Compound	Space group	Method	Intrinsic carrier concentration ni at T = 900 K [per cm³]
Si2Te3S	Cm	HSE06 with spin–orbit coupling	2.5e+16